Calculated properties

When DyMn$_8$As$_2$P$_3$ (Pmmn, orthorhombic) is calculated with DFT (PBE), the lattice constant a is 3.526 Å, the lattice constant b is 10.89 Å and the lattice constant c is 9.861 Å.
We ran DFT (PBE) on ordered ZnS$_{0.5}$Se$_{0.5}$ (R3m, rhombohedral) and found that its lattice constant a is 3.952 Å, its lattice constant c is 19.38 Å, its density is 4.593 g/cm³ and its mean distance to the nearest neighbour is 2.389 Å.
When ordered Mg$_{0.125}$Zn$_{0.875}$O (P3m1, trigonal) (-3% (0001) biaxial strain) is calculated with DFT (PBEsol), the lattice constant a is 3.147 Å, the lattice constant c is 21.43 Å, the density is 5.510 g/cm³, the mean distance to the nearest neighbour is 1.954 Å, the shortest distance from Mg to its first shell of neighbours is 1.936 Å and the longest distance from Mg to its first shell of neighbours is 1.963 Å.
We ran r2SCAN meta-GGA on ordered W$_{0.5}$Mo$_{0.5}$O$_3$ (Cmmm, orthorhombic) and found that its lattice constant a is 7.393 Å, its lattice constant b is 12.81 Å, its lattice constant c is 7.602 Å, its density is 5.201 g/cm³ and its mean distance to the nearest neighbour is 1.900 Å.
When SiC (Pmm2) (+1.5% biaxial strain in the (100) plane) is calculated with DFT (PBEsol), the lattice constant a is 2.773 Å, the lattice constant b is 10.14 Å, the lattice constant c is 4.588 Å, the density is 3.096 g/cm³, the mean distance to the nearest neighbour is 1.790 Å and the shortest distance from Si to its first shell of neighbours is 1.831 Å. In experiments on unstrained SiC (α (6H), P63mc), the density is 3.2 g/cm³.
When BiPF$_{10}$ (P$\bar{1}$, triclinic) (+3% (010) biaxial strain) is calculated with PBE+D3(BJ), the lattice constant a is 5.344 Å, the lattice constant b is 5.353 Å, the lattice constant c is 7.593 Å, the density is 3.777 g/cm³, the mean distance to the nearest neighbour is 1.790 Å and the shortest distance from Bi to its first shell of neighbours is 1.987 Å.
When Hf$_3$V$_2$Se$_8$Te$_2$ (P3m1, trigonal) (ε_[1$\bar{1}$00] = +0.75%, uniaxial) is calculated with PBE+D3(BJ), the lattice constant a is 3.643 Å, the lattice constant c is 30.05 Å, the density is 7.364 g/cm³, the mean distance to the nearest neighbour is 2.626 Å, the shortest distance from V to its first shell of neighbours is 2.532 Å and the longest distance from V to its first shell of neighbours is 2.551 Å.
We ran PBE+D3(BJ) on ordered SnSSe$_{0.5}$Te$_{0.5}$ (P3m1, trigonal) (-2% (0001) biaxial strain) and found that its lattice constant a is 3.723 Å, its lattice constant c is 12.27 Å, its density is 5.727 g/cm³, its mean distance to the nearest neighbour is 2.674 Å, its shortest distance from S to its first shell of neighbours is 2.597 Å and its longest distance from S to its first shell of neighbours is 2.601 Å.